Computed values

HSE gives the point defect Se_O in quartz (SiO2) (P3221, trigonal) (charge +1, spin 1/2, about C1 symmetry, nucleus: Si with 3 O at 1.58 to 1.59 Å and 1 Se at 2.28 Å, 2.28 Å from the atom with the most spin, mean of 2 alike) (remark: the isotropic part lacks core polarization) an eigenvalue of A(²⁹Si) closest to zero of 22.5 MHz, a middle principal silicon-29 HFC value by magnitude of 22.6 MHz and a ²⁹Si principal hyperfine coupling constant of largest magnitude of 24.9 MHz.

harmonic transition-state theory on r2SCAN+rVV10//rev-vdW-DF2 gives the reaction MoOCl4* → MoCl4* + O* on Mo(111) (remark: the same calculation in rev-vdW-DF2 missed its lab check on barriers; it probably has a faster way to split; only an estimate, as no saddle converged; a reactant or product has no intact minimum) a log₁₀(k_−1/s⁻¹), reverse step, per site with θ = 1 for each reacting adsorbate, T = 300 °C of 8.2.

r2SCAN + transition-state theory with r2SCAN vibrations gives the point defect Si_i in orthorhombic TiSi2 (Cmcm, orthorhombic) (remark: this method missed its lab check on diffusion in compounds) a log10 Dd ∥ b (defect diffusivity in cm²/s, T = 300 °C) of -13.1.

HSE06 (partly with r2SCAN force constants) + T-matrix and Boltzmann transport predicts that the point defect C_Ga in zinc blende GaAs (neutral charge state, 1 unpaired electron, defect concentration 1 × 10²⁰ cm⁻³) (remark: the same calculation in r2SCAN missed its lab check; leaves out scattering by the defect's spin or reorientation; the change in the bonds probably reaches beyond the atoms calculated; from a small supercell, whose images affect the defect strongly) has a mean inverse phonon lifetime at 0.5 THz from defect-induced force-constant changes alone of 0.041 ns⁻¹, a mean inverse phonon lifetime at 1 THz from defect-induced force-constant changes alone of 0.81 ns⁻¹, a mean inverse phonon lifetime at 1.5 THz from defect-induced force-constant changes alone of 6.6 ns⁻¹, a mean inverse phonon lifetime at 2 THz from defect-induced force-constant changes alone of 30 ns⁻¹, a mean inverse phonon lifetime at 3 THz from defect-induced force-constant changes alone of 40 ns⁻¹ and a mean inverse phonon lifetime at 4 THz from defect-induced force-constant changes alone of 19 ns⁻¹.

r2SCAN+rVV10 gives polar orthorhombic Hf0.5Zr0.5O2 (space group 29) with a cation-site Si fraction of 6.25% (coherently strained (111) film, -2% biaxial, disorder represented by one Hf15Zr15Si2O64 quasirandom cell, single ferroelectric domain, 1-axis long, 3-axis parallel to the fluorite-referenced polarization) (remark: not checked against measurements) a piezoelectric tensor element e33 of -2.41 C/m2, a piezoelectric tensor element e31 of -1.94 C/m2, a piezoelectric tensor element e32 of -2.08 C/m2, a piezoelectric tensor element e15 of -0.34 C/m2 and a piezoelectric tensor element e24 of 0.97 C/m2.

GGA-PBEsol predicts that In-doped rutile TiO2 with 2 In replacing Ti and 2 interstitial H per 8 formula units (lowest arrangement found, stress-free, space group Ima2, the ideal rutile cell's axes a ≤ b, single domain at 0 K and fixed strain) (remark: the same calculation in r2SCAN+rVV10 missed its lab check; undoped rutile TiO2 comes out much too soft) has a static relative permittivity εr (lowest principal value) of 24.4, an intermediate principal static dielectric constant of 46.1 and a largest principal static dielectric constant of 60.2.

LAK + Landauer transport gives Cu substituting for Al at the asymmetric 31° grain boundary (-5 -3 4)/(-3 2 1) in θ-CuAl2 (1.81 antisite defects per nm², lowest-energy structure found) (remark: the same calculation in r2SCAN missed its lab check on pure metals' clean boundaries) a resistance-area product of 1.08 fΩ m², a mean probability of electron backscattering into the (-5 -3 4) grain for incidence from that grain of 50.8 %, a mean probability of electron backscattering into the (-3 2 1) grain for incidence from that grain of 49.3 % and a ballistic Landauer conductance per unit area of 0.4638 ×10¹⁵ S/m².

PBE0-D3(BJ)/SMD//B3LYP-D4 predicts that the aqueous cleavage of the Si-O bond of SiH3-OSiH3 (a cluster model of hydrogen silsesquioxane) by acid hydrolysis with H3O⁺ (3 further explicit waters, etchant at 1 mol/L, associative path) (remark: this method missed its lab check; the change with temperature is unreliable; probably too high, as the hydronium must stay beside the bond) has a decadic logarithm of the Eyring–Polanyi rate per bond in s⁻¹ at 80 °C with etchant at 1 mol dm⁻³ of 0.9 and a decadic logarithm of the Eyring–Polanyi rate per bond in s⁻¹ at 160 °C with etchant at 1 mol dm⁻³ of 1.6.

r2SCAN+rVV10 predicts that Co6 cluster adsorbed on the bare TiN(111) surface with Ti termination (lowest-energy structure found, unreacted with the surface) (remark: this method missed its lab check; the slab's magnetism may be an artefact; a cluster changed between flat and heaped in this method; the reference is hcp Co, though this method puts fcc lower) has an energy per atom above the bulk-metal reference of 0.31 eV.

CCSD(T)//PBE0-D3(BJ) predicts that the gas-phase reaction HfMe → Hf + Me (remark: not checked against measurements; spin-orbit coupling is treated only roughly) has a bond dissociation enthalpy (BDE) at 298 K of 263.7 kJ/mol.

r²SCAN predicts that an O atom (bonded to 2 In and 1 Ga; 3.51 Å from the defect) at interstitial H (charge +1; as a hydroxyl; nearest metals Ga at 2.4 Å, Zn at 2.5 Å, Ga at 3.2 Å, In at 3.3 Å and In at 3.6 Å) in non-crystalline In–Ga–Zn oxide with [In]:[Ga]:[Zn] = 1:1:2 (remark: such values missed their lab check; a learned potential made the glass) has an oxygen-17 quadrupolar coupling C_Q of 5.98 MHz and a quadrupolar asymmetry of 0.42.

B2GP-PLYP-D3(BJ)//ωB97X-D3(BJ) gives the gas-phase dissociation C5Me5 → C10H14 (SMILES C=C1C(C)=C(C)C(C)=C1C) + H (parent molecule: pentamethylcyclopentadienyl radical) (remark: not checked against measurements) a bond dissociation energy (BDE) at 0 K of 2.06 eV.

DFT-LDA predicts that the anatase modification of TiO2 ((001)-oriented film under -1% biaxial strain, space group I41/amd, axes of the ideal anatase cell with a ≤ b) (remark: the same calculation in PBEsol on the r2SCAN+rVV10 structure missed its lab check) has an ε∞ along a of 6.87, an ion-clamped dielectric constant along b of 6.87 and a c-axis electronic dielectric constant of 6.21.

optB88-vdW//rev-vdW-DF2 predicts that the dissociation of adsorbed SiN into adsorbed N and Si on Ru(0001) (remark: the same calculation in rev-vdW-DF2 missed its lab check) has an activation barrier relative to the adsorbed reactant of 0.34 eV.

LAK ΔSCF on r2SCAN geometries gives a Ga atom (neighbours O at 1.83, 1.84 and 1.95 Å; H at 1.59 Å; nearest metal Ga at 3.04 Å; 1.59 Å from the defect) at an O vacancy holding two H (charge +2; as one H on metal and a hydroxyl; the missing O was bonded to 2 Ga and 1 Zn; nearest metals Ga at 1.8 Å, Zn at 2.0 Å, Ga at 2.7 Å, Zn at 3.1 Å and Zn at 3.6 Å) in low-density a-InGaZnO4 (ρ = 5.24 g/cm³) (remark: not checked against measurements; a learned potential made the glass; without the cell's charged background, about 0.2 eV higher per unit of positive charge) a Ga 2p chemical shift in binding energy, referenced to the average of all Ga sites in the defect-free film of 0.33 eV.

RPBE at r2SCAN's lattice gives the Te_Si-H_i associate in diamond cubic Si (charge +1, C3v symmetry, local vibrational mode: the 2nd highest of 2, a bend or wag of H across its bond to Si, 2-fold degenerate) a harmonic vibrational frequency (64-site supercell, single k-point) of 780 cm-1.

HSE06 on r2SCAN geometries gives an O atom (bonded to 2 In and 2 Zn; 2.79 Å from the defect) at interstitial H (charge -1; as H on metal; nearest metals Zn at 1.9 Å, In at 2.0 Å, In at 2.2 Å, Zn at 3.2 Å and Ga at 3.3 Å) in non-crystalline In–Ga–Zn oxide with [In]:[Ga]:[Zn] = 5:1:6 (remark: such values missed their lab check; a learned potential made the glass; usually not the lowest form at this charge) an oxygen-17 quadrupolar coupling C_Q of 2.56 MHz.

r2SCAN-D4/SMD//B3LYP-D4 gives the aqueous cleavage of the Sn-O bond of Sn(CH3)(OH)2-OSn(OH)2CH3 (a cluster model of a tin-oxo resist) by HF2⁻ with NH4⁺ (3 additional explicit water molecules, 1 M preassociated etchant, incoming ligand binds to the metal first) (remark: this method missed its lab check; includes the metal's uptake of water; the metal may hold too few waters; forms with a further bridge, which can be much lower, were left out) a Gibbs free energy at 25 °C of the 3rd intermediate (bond uncleaved, newly coordinated non-aqua ligand on the metal) minus that of the isolated reactants of -55.9 kJ/mol, a TS4 Gibbs energy ΔG referenced to the separate reactants at 25 °C (Sn–O bond rupture) of -32.1 kJ/mol and a Gibbs free energy of the product complex relative to the separated reactants at 25 °C of -45.1 kJ/mol.

PBEsol ΔSCF on r2SCAN geometries gives F on O's site in α-Al2O3 (R-3c) (charge -1, atom: O with 3 Al at 1.81 to 1.85 Å and 1 F at 2.23 Å, 2.2 Å from the defect) (remark: such values missed their lab check) a binding-energy shift of the O 1s photoemission peak from its position in the defect-free material of -1.16 eV.

r2SCAN+rVV10 with HSE06 band edges predicts that the point defect F_i in 2H-MoS2 (P63/mmc, hexagonal) (dopant-favourable growth limit, μ_F − μ_F(elemental) = -2.67 eV) (remark: a lower state may be missing; not checked against measurements) has a defect formation energy of the +1 charge state for EF at the valence band edge of 2.18 eV, a defect formation energy of the -1 charge state for EF at the valence band edge of 2.53 eV and a defect formation energy at mid-gap of 1.79 eV.

CCSD(T)//ωB97X-D3(BJ) predicts that dissociative electron attachment to gas-phase InClBr2 yielding Cl⁻ and InBr2 (remark: not checked against measurements) has a thermochemical onset at 0 K of 0.12 eV.

DD-PBE0 on HSE06 geometries predicts that the point defect As_Zr in m-ZrO2 (charge -2, spin 1/2, about C1 symmetry, nucleus: As with 2 O at 1.84 to 1.85 Å, part of the defect and with the most spin) (remark: this charge is never the stable one) has a CQ(⁷⁵As) of -246 MHz and a ∫(ρ↑ − ρ↓) dV over the atom's Voronoi cell of 0.598 electrons.

scalar-relativistic PBE0 predicts that the Zn + Sb system (two neutral atoms in free space) (lowest electronic state found, head-on collision, vs. center-of-mass energy) (remark: not checked against measurements) has an internuclear separation at closest approach for E = 1 eV of 2.096 Å, an internuclear separation at closest approach for E = 3 eV of 1.897 Å, an internuclear separation at closest approach for E = 10 eV of 1.640 Å, an internuclear separation at closest approach for E = 30 eV of 1.384 Å, an internuclear separation at closest approach for E = 100 eV of 1.111 Å and an internuclear separation at closest approach for E = 300 eV of 0.881 Å.

r2SCAN+rVV10 gives one Ne atom on free-standing graphene with a divacancy (remark: r2SCAN+rVV10 missed its lab check on the few such cases measured) a permeation transition-state energy relative to the gas phase of 5.75 eV, a ΔE_ads in the physisorption well (negative when bound) of -0.065 eV and an activation energy for permeation from the physisorbed state of 5.81 eV.

PBE0-D3(BJ)//ωB97X-D3(BJ) gives C2F5(g) dissociating to CF3(g) and CF2(g) (parent molecule: pentafluoroethyl radical) (remark: not checked against measurements) a bond dissociation energy (BDE) at 0 K of 2.58 eV.

optB88-vdW//rev-vdW-DF2 gives an OH adsorbate layer on Si-terminated IrSi(011), indexed with b < a < c (1.57 nm² surface supercell) (remark: not checked against measurements; the surface itself rearranges; at best metastable in rev-vdW-DF2; lies above a mixture of thinner and denser layers in rev-vdW-DF2; may be far too high, as forms that rebuild the surface were set aside) an adlayer formation energy per adsorbate at 7.6/nm², with gaseous H2O and H2 as reference states of -0.97 eV.

r²SCAN predicts that the S_O-F_i associate in monoclinic HfO2 (-1 charge state, on the oxygen site with 3 hafnium neighbors between 2.04 and 2.14 Å) (remark: such values missed their lab check) has an oxygen 1s initial-state core-level shift (CLS) in binding energy with respect to the pristine crystal, for the one atom with the lower value among 2 inequivalent types 3.4 Å from the center of the defect of -0.40 eV, an O 1s BE shift vs. defect-free bulk in the initial-state approximation (single atom 3.4 Å from the defect centre, higher-valued of 2 environments at this distance) of -0.16 eV, an oxygen 1s initial-state core-level shift (CLS) in binding energy with respect to the pristine crystal, for the one atom with the lower value among 2 inequivalent types 3.8 Å from the center of the defect of -0.34 eV and an O 1s BE shift vs. defect-free bulk in the initial-state approximation (single atom 3.8 Å from the defect centre, higher-valued of 2 environments at this distance) of -0.21 eV.

ωB97M-V//ωB97X-D3(BJ) predicts that the gas-phase dissociative electron attachment e⁻ + GeF(NH2)3 → GeF(NH2)2⁻ + NH2 (remark: not checked against measurements) has a thermochemical onset at 0 K of 1.60 eV.

PBE0-D3(BJ)//ωB97X-D3(BJ) predicts that gas-phase negative ion formation via e⁻ + Si(CF3)Cl2 → Si(CF3)Cl⁻ + Cl (remark: not checked against measurements) has a thermochemical onset at 0 K of 1.55 eV.

rev-vdW-DF2 gives Co(CH3CH(CH2)NC(CH3)NCH(CH3)CH3) adsorbed on Al/Co-terminated CoAl(110) (remark: this method missed its lab check; the program warned about an electronic state) a ΔE_form (ref. Co(s), CH4(g), NH3(g), H2(g)) of 6.50 eV.

r²SCAN predicts that the 13 O atoms (those within 4 Å of the defect) at an O vacancy (charge +2; the missing O was bonded to 3 In and 1 Zn; nearest metals Zn at 2.1 Å, In at 2.2 Å, In at 2.5 Å, In at 2.7 Å and Zn at 3.4 Å) in amorphous InZnO_x (In/Zn = 1/1) (remark: not checked against measurements; a learned potential made the glass; without the cell's charged background, about 0.2 eV higher per unit of positive charge) has an average initial-state O 1s core-level binding energy shift relative to the same atoms in the defect-free structure of 0.19 eV.

rev-vdW-DF2 gives PH adsorbed on Ni/Si-terminated NiSi(010) (axes b < a < c) a Bader charge on the adsorbate (net) of -0.85 e, an adsorption-induced work function change at a coverage of one adsorbate per 1.16 nm² of -0.21 eV and a highest-frequency harmonic mode of the adsorbate of 2242 cm-1.